Calculated properties

We ran r2SCAN on NbMoZn4 (space group F-43m) and found that its small-sphere absorption in water over the 400–700 nm range is 11 μm²/μm³ and its small-sphere absorption in water over the 700–1350 nm range is 4.1 μm²/μm³.
When orthorhombic CaAuIn4 (space group Pmma) is calculated with r2SCAN, the small-sphere absorption in water over the 400–700 nm range is 11 μm²/μm³ and the small-sphere absorption in water over the 700–1350 nm range is 3.0 μm²/μm³.
We ran r2SCAN on Sr (space group P63/mmc) and found that its small-sphere absorption in water over the 400–700 nm range is 69 μm²/μm³ and its small-sphere absorption in water over the 700–1350 nm range is 8.7 μm²/μm³.
When hexagonal Li2Pd (space group P6/mmm) is calculated with r2SCAN, the small-sphere absorption in water over the 400–700 nm range is 20 μm²/μm³ and the small-sphere absorption in water over the 700–1350 nm range is 6.1 μm²/μm³.
We ran r2SCAN on tetragonal AgAuTe2 (space group P4/mmm) and found that its small-sphere absorption in water over the 400–700 nm range is 25 μm²/μm³ and its small-sphere absorption in water over the 700–1350 nm range is 1.8 μm²/μm³.
We ran r2SCAN on trigonal Rh2Ga2Ge (space group P-3m1) and found that its small-sphere absorption in water over the 400–700 nm range is 15 μm²/μm³ and its small-sphere absorption in water over the 700–1350 nm range is 9.1 μm²/μm³.
When orthorhombic MgRh2In2 (space group Imma) is calculated with r2SCAN, the small-sphere absorption in water over the 400–700 nm range is 24 μm²/μm³ and the small-sphere absorption in water over the 700–1350 nm range is 6.8 μm²/μm³.
We ran r2SCAN on orthorhombic HfNiSi3 (space group Cmmm) and found that its small-sphere absorption in water over the 400–700 nm range is 11 μm²/μm³ and its small-sphere absorption in water over the 700–1350 nm range is 4.2 μm²/μm³.
We ran r2SCAN on monoclinic Hf2CoP (space group P21/m) and found that its small-sphere absorption in water over the 400–700 nm range is 15 μm²/μm³ and its small-sphere absorption in water over the 700–1350 nm range is 6.2 μm²/μm³.
We ran r2SCAN on orthorhombic ZrVIr (space group Amm2) and found that its small-sphere absorption in water over the 400–700 nm range is 11 μm²/μm³ and its small-sphere absorption in water over the 700–1350 nm range is 3.5 μm²/μm³.
When tetragonal Ca2Ni4GaSi3 (space group P-4m2) is calculated with r2SCAN, the small-sphere absorption in water over the 400–700 nm range is 28 μm²/μm³ and the small-sphere absorption in water over the 700–1350 nm range is 5.4 μm²/μm³.
When orthorhombic Mg4In2Ga (space group Cmcm) is calculated with r2SCAN, the small-sphere absorption in water over the 400–700 nm range is 7.4 μm²/μm³ and the small-sphere absorption in water over the 700–1350 nm range is 2.6 μm²/μm³.
When hexagonal Ca3Pd2In3Ge (space group P-62m) is calculated with r2SCAN, the small-sphere absorption in water over the 400–700 nm range is 16 μm²/μm³ and the small-sphere absorption in water over the 700–1350 nm range is 5.1 μm²/μm³.
When tetragonal ordered Hf2Sn0.5Ge0.5 (space group P4/mcc) is calculated with r2SCAN, the small-sphere absorption in water over the 400–700 nm range is 14 μm²/μm³ and the small-sphere absorption in water over the 700–1350 nm range is 5.8 μm²/μm³.
We ran r2SCAN on Y4PdAg3 (space group P4/mmm) and found that its small-sphere absorption in water over the 400–700 nm range is 35 μm²/μm³ and its small-sphere absorption in water over the 700–1350 nm range is 7.1 μm²/μm³.
When In2Bi (space group Fmmm) is calculated with r2SCAN+rVV10, the small-sphere absorption in water over the 400–700 nm range is 4.9 μm²/μm³ and the small-sphere absorption in water over the 700–1350 nm range is 2.0 μm²/μm³.
We ran r2SCAN on Hf2NbGe6 (space group C222) and found that its small-sphere absorption in water over the 400–700 nm range is 9.6 μm²/μm³ and its small-sphere absorption in water over the 700–1350 nm range is 3.9 μm²/μm³.
We ran r2SCAN on Y3MgRhIr2Zn2 (space group Amm2) and found that its small-sphere absorption in water over the 400–700 nm range is 14 μm²/μm³ and its small-sphere absorption in water over the 700–1350 nm range is 4.3 μm²/μm³.
When hexagonal CaZrSe3 (space group P63/mmc) is calculated with r2SCAN+rVV10, the small-sphere absorption in water over the 400–700 nm range is 11 μm²/μm³ and the small-sphere absorption in water over the 700–1350 nm range is 4.5 μm²/μm³.
We ran r2SCAN on orthorhombic La2PtCu5 (space group Cmcm) and found that its small-sphere absorption in water over the 400–700 nm range is 20 μm²/μm³ and its small-sphere absorption in water over the 700–1350 nm range is 5.1 μm²/μm³.
We ran r2SCAN on HfPt3Al (space group C2/m) and found that its small-sphere absorption in water over the 400–700 nm range is 14 μm²/μm³ and its small-sphere absorption in water over the 700–1350 nm range is 5.1 μm²/μm³.
When orthorhombic HfZn4 (space group Imma) is calculated with r2SCAN, the small-sphere absorption in water over the 400–700 nm range is 16 μm²/μm³ and the small-sphere absorption in water over the 700–1350 nm range is 4.8 μm²/μm³.
When Ni4PtCu (space group Cmmm) is calculated with r2SCAN, the small-sphere absorption in water over the 400–700 nm range is 16 μm²/μm³ and the small-sphere absorption in water over the 700–1350 nm range is 3.2 μm²/μm³.
We ran r2SCAN on orthorhombic AcPd2F8 (space group Immm) and found that its small-sphere absorption in water over the 400–700 nm range is 23 μm²/μm³ and its small-sphere absorption in water over the 700–1350 nm range is 9.5 μm²/μm³.